Calculated properties

tetragonal LiCu<sub>4</sub> (I4/m), (110) surface plane / r²SCAN / surface energy: 1.35 J/m²
orthorhombic KCaAl<sub>2</sub>F<sub>9</sub> (C222<sub>1</sub>), (111) surface plane / r²SCAN (remark: perhaps lowered by a distortion) / surface energy: 0.72 J/m²